Computed values

Hf on Ge's site next to Si on Ge's site in α-quartz GeO2 (P3121) (charge +1, spin 1/2, about C1 symmetry, nucleus: Ge with 4 O at 1.73 to 1.76 Å, 3.48 Å from the atom with the most spin) was studied in DD-PBE0 on HSE06 geometries (remark: HSE06, which gave the structure, may spread the hole too far), where its quadrupole coupling eQVzz/h of ⁷³Ge equals -27.6 MHz and its net spin on the atom (in its Voronoi cell) equals -0.002 electrons.